Calculated properties

transition state of the gas-phase ligand exchange MoCp2Cl2 + Si2H6 → MoHCp2Cl + SiH3SiH2Cl, singlet PES
functional: ωB97X-D3(BJ)
magnitude of the imaginary frequency: 249 cm-1
total Hirshfeld charge on the first reactant's atoms: 0.18 e

gaseous Zn(OiPr)2, name: diisopropoxozinc
functional: G0W0@ωB97X-D3(BJ)//ωB97X-D3(BJ)
remark: not checked against measurements
binding energy of occupied level 14 (counted from the highest, with levels of like energy grouped): 17.2 eV
binding energy of occupied level 15 (counted from the highest, with levels of like energy grouped): 17.5 eV
binding energy of occupied level 16 (counted from the highest, with levels of like energy grouped): 17.6 eV
binding energy of occupied level 17 (counted from the highest, with levels of like energy grouped): 19.2 eV
binding energy of occupied level 18 (counted from the highest, with levels of like energy grouped): 19.6 eV
binding energy of occupied level 19 (counted from the highest, with levels of like energy grouped): 22.6 eV

CoAl (space group Pm-3m), Ar trapped at a vacancy of Co
functional: PBEsol on rescaled r2SCAN geometries
remark: not checked against measurements; run without spin, though r2SCAN would give the crystal moments; the small cell strains the interstitial, raising its energy
log10 of the vacancies per host atom needed to trap half of the Ar (100 °C): -68.8
log10 of the vacancies per host atom needed to trap half of the Ar (400 °C): -38.1
log10 of the vacancies per host atom needed to trap half of the Ar (800 °C): -23.9

interstitial H in amorphous In-Ga oxide (In:Ga = 1:5), mean over sites
functional: HSE06 + transition-state theory with r2SCAN prefactors
remark: a learned potential made the glass; not checked against measurements; leaves out hops that are too fast for the theory, which lowers the mean
log10 of the lowest-barrier hop's rate per second (charge +1, the proton moves to another O, at 100 °C): 3.4

third intermediate in the aqueous cleavage of the Ge-O bond of Ge(OH)3-OH by water, 3 further explicit waters, in pure water, associative path; at this point: adduct
functional: B3LYP-D4/C-PCM
Ge-O distance (bond to the leaving group): 2.193 Å

*CH₃CNCH₂ → *CH₃CNCH + *H on the Co/Si-terminated CoSi₂(110) facet
functional: harmonic transition-state theory on optB88-vdW//rev-vdW-DF2
remark: the same calculation in rev-vdW-DF2 missed its lab check on barriers
log10 of the forward rate constant in s⁻¹ (200 °C): 3.9
log10 of the forward rate constant in s⁻¹ (300 °C): 5.5
log10 of the forward rate constant in s⁻¹ (400 °C): 6.6
log10 of the backward rate constant in s⁻¹ (300 °C, per site at unit coverages): 8.6

the gas-phase abstraction Al(CH3)2Cl + NH2 → Al(CH2)(CH3)Cl + NH3
functional: ωB97X-D3(BJ)
activation entropy at 298 K and 1 bar (from separated reactants, doublet path): -157.7 J/(mol K)
zero-point contribution to the activation enthalpy (from separated reactants, doublet path): 3.5 kJ/mol

magnesium aluminum oxide (MgAl₂O₄) (space group Fd3̄m, No. 227), spinel structure, tensile strain along [110], other stress components free to relax
functional: RPBE
remark: past the first instability in r2SCAN
true tensile stress (at 17.5% tensile strain): 22.6 GPa
true tensile stress (at 20% tensile strain): 23.4 GPa
true tensile stress (at 22.5% tensile strain): 24.4 GPa
true tensile stress (at 25% tensile strain): 25.1 GPa
true tensile stress (at 27.5% tensile strain): 25.9 GPa
true tensile stress (at 30% tensile strain): 26.1 GPa